DFT results

1. Mg-doped polar orthorhombic Hf$_{0.5}$Zr$_{0.5}$O$_{2}$ (Pca2₁) with Mg on 3.12% of cation sites and charge-compensating vacancies on 1.56% of O sites, (001) film at +1% biaxial strain, one quasi-random Zr16Hf15MgO63 cell: r2SCAN+rVV10 effective coordination number of O 3.4, mean O bond length 2.141 angstrom
2. polar orthorhombic (Pca21) ZrO$_{2}$ with Y on 6.25% of the cation sites and Nb on 6.25% of the cation sites, (001) film at 0% biaxial strain, one quasi-random Zr28Y2Nb2O64 cell: r2SCAN+rVV10 effective coordination number of O 3.3, mean O bond length 2.141 angstrom